DFT results

[WC] Ba2Ga3Ge in P6/mmm, No. 191: formation energy = -0.55 eV atom⁻¹
[PET-OMat-S (machine-learned potential)] Mn6Fe4CoGe in Amm2, No. 38: formation energy = 0.00 eV atom⁻¹
[WC] Ba3FeRuO8 in R3m, No. 160 (remark: doubtful: it includes the strain energy of another functional's geometry): formation energy = -2.04 eV atom⁻¹
[PET-OMat-S (machine-learned potential)] Y3BiTe2 in C2/m, No. 12: formation energy = -1.19 eV atom⁻¹
[r²SCAN] Ni2BiSbP2 in P21, No. 4: formation energy = -0.16 eV atom⁻¹
[PBEsol] Fe4Pt2Pd2GaSi2Ge in I4mm: formation energy = -0.39 eV atom⁻¹
[r2SCAN+D3(BJ)] ordered Al3Te2.5Se1.5 in Pm, No. 6 (remark: doubtful: it includes the strain energy of another functional's geometry): formation energy = -0.53 eV atom⁻¹
[HSE06] AlIn3Ga6P10 in P1: formation energy = -0.47 eV atom⁻¹
[HSE06] Hf2ZrTaSi2 in Fmm2, No. 42 (remark: doubtful: it includes the strain energy of another functional's geometry): formation energy = -0.78 eV atom⁻¹
[MS0] ScHfTaO6 in P42nm, No. 102 (remark: doubtful: it includes the strain energy of another functional's geometry): formation energy = -3.48 eV atom⁻¹
[SevenNet-l3i5+D3(BJ) (machine-learned potential)] lithium fluorosilicate in P321, No. 150: formation energy = -3.20 eV atom⁻¹; vs expt.: formation enthalpy = -704.4 kcal/mol, or -3.394 eV/atom (298 K)
[N12] La2Cu2Ga in P4/mbm, No. 127: formation energy = -0.31 eV atom⁻¹
[LDA] ordered Cu2Sn0.5Ge0.5Te3 in Cm, No. 8: formation energy = 0.07 eV atom⁻¹
[PET-OMAD-S+D3(BJ) (machine-learned potential)] ordered InSe0.75S0.25 in P2/m, No. 10: formation energy = -0.46 eV atom⁻¹
[r²SCAN] Ca5YAg3 in Amm2, No. 38: formation energy = -0.17 eV atom⁻¹
[PBEsol] ordered Cd0.8Zn0.2S0.2Te0.8 in R3m, No. 160: formation energy = -0.41 eV atom⁻¹